Calculations on rhombohedral BiAl₂SbO₆ (R3) with r2SCAN+rVV10 yield a shear modulus of 35 GPa and a tensile modulus of 85 GPa.

With DD-r2SCANH, we obtain for K<sub>2</sub>SO<sub>4</sub> (P6<sub>3</sub>mc) a DD-r2SCANH minimum direct gap minus fundamental gap of 0.05 eV.

With r2SCAN+rVV10, we obtain for SrRu<sub>2</sub>As<sub>2</sub> (I4/mmm) a bulk modulus K of 86 GPa.

With a calculation of effective masses (r2SCAN on HSE06+D3's structure, without spin-orbit coupling), we obtain for HfTiS<sub>6</sub> (Pm) a m<sub>h</sub>* along the lightest direction of 0.39 m_0, a hole effective mass in the heaviest direction of 3.90 m_0, a hole density-of-states effective mass of 2.04 m_0, a splitting between the top two valence bands at the VBM of 0.32 eV and a minimum splitting between the top two valence bands near the VBM of 0.00 eV.

Calculations on Ca<sub>2</sub>NiN<sub>2</sub> (I4/mmm) with PBE yield a formation energy per atom of -0.66 eV/atom.

Calculations on KNaHf<sub>2</sub>O<sub>5</sub> (Cmcm) with r2SCANh yield a magnetic moment per atom of 0.00 μ_B/atom.

With r2SCAN+U, we obtain for BaFe2O4 (P21) a largest site-resolved magnetic moment of 3.69 μ_B, a saturation magnetic polarisation J<sub>s</sub> of 0.00 T and an energy change from FM to the most stable non-FM ordering of -310 meV per magnetic atom. Experiment gives BaFe2O4 (Cmc21) an ordered moment of 4.58 μB (for Fe).

Calculations on Ag<sub>2</sub>TeS<sub>3</sub> (Cmc2<sub>1</sub>) with r2SCAN+rVV10 yield a formation energy per atom of -0.07 eV/atom.